DD-RSH-CAM predicts that a molybdenum interstitial defect in Al₈As₇Sb (space group F4̄3m, cubic) (an ordered alloy) has a distance from the Mo atom to its nearest neighbour, Al (charge +2) of 2.63 Å, a distance from the Mo atom to its nearest neighbour, Al (charge +1) of 2.57 Å and a distance from the Mo atom to its nearest neighbour, Al (charge 0) of 2.56 Å.